Calculated properties

c-zirconium(IV) nitride in I-43d, No. 220 by the study of doping limits (r2SCAN, against HSE06's band edges) => EC − EF at the n-type doping limit -0.10 eV, EF − EV at the p-type doping limit 0.20 eV
W3Se5S in Cmc21, No. 36 by the study of doping limits (r2SCAN+rVV10, against HSE06's band edges) => EC − EF at the n-type doping limit -1.02 eV